Calculations on CRu2SiSm in Cmcm with PBE yield a formation energy per atom of -0.59 eV atom⁻¹.